Calculated properties

Calculations on Sr2Ag5ScS6 (C2/m, No. 12) with r²SCAN yield a G of 19 GPa and an E-modulus of 52 GPa. Calculations on BeSnAsP (Cc, No. 9) with r²SCAN yield a G of 51 GPa and an E-modulus of 124 GPa. Calculations on Na6Hf2O7 (P-1, No. 2) with r²SCAN yield a G of 55 GPa and an E-modulus of 136 GPa. With r²SCAN, we obtain for HgGa4As4S (R3m, No. 160) a G of 40 GPa and an E-modulus of 101 GPa. Calculations on Sc3Au (Cmcm) with PBEsol yield a G of 27 GPa and an E-modulus of 71 GPa. Calculations on B2 ScCd with r²SCAN yield a G of 37 GPa and an E-modulus of 96 GPa. Calculations on ZrCo3B2 (P6/mmm) with r²SCAN+rVV10 yield a G of 147 GPa and an E-modulus of 373 GPa. With r²SCAN, we obtain for β-NiGa a G of 51 GPa and an E-modulus of 140 GPa. Calculations on Ni2GeSi (P21/m, No. 11) with r²SCAN yield a G of 80 GPa and an E-modulus of 206 GPa. Calculations on HoScOs (P-62m, No. 189) with r²SCAN yield a G of 39 GPa and an E-modulus of 106 GPa. Calculations on Cd2ScSbO6 (R3) with r²SCAN yield a G of 80 GPa and an E-modulus of 207 GPa. Calculations on Na2MgGeTe4 (I-42m, No. 121) with r²SCAN+rVV10 yield a G of 9 GPa and an E-modulus of 23 GPa. With r²SCAN, we obtain for BaRh2Si2 (P21/c, No. 14) a G of 44 GPa and an E-modulus of 116 GPa. With r²SCAN, we obtain for Cu3InO6 (Cmmm, No. 65) a G of 76 GPa and an E-modulus of 201 GPa. With r²SCAN+rVV10, we obtain for IST (P-3m1, No. 164) a G of 27 GPa and an E-modulus of 69 GPa. With r²SCAN, we obtain for CoNi7 (Fm-3m) a G of 109 GPa and an E-modulus of 280 GPa. With r²SCAN+rVV10, we obtain for Au12HgSn6 (R-3, No. 148) a G of 19 GPa and an E-modulus of 54 GPa. Calculations on monoclinic Y2MoO6 with r²SCAN+U yield a G of 57 GPa and an E-modulus of 149 GPa. Calculations on post-titanite CaGe2O5 with r²SCAN yield a G of 92 GPa and an E-modulus of 234 GPa. Calculations on BaTl2Pb4 (C2/m, No. 12) with r²SCAN yield a G of 5 GPa and an E-modulus of 14 GPa. With r²SCAN+rVV10, we obtain for Li2CaCeF8 (I-4, No. 82) a G of 27 GPa and an E-modulus of 72 GPa. With r²SCAN, we obtain for V2ZnC MAX phase a G of 110 GPa and an E-modulus of 273 GPa. With r²SCAN, we obtain for HfNbInC (P-3m1) a G of 106 GPa and an E-modulus of 258 GPa. Calculations on palladium silicide (I4/mmm, No. 139) with r²SCAN yield a G of 45 GPa and an E-modulus of 124 GPa.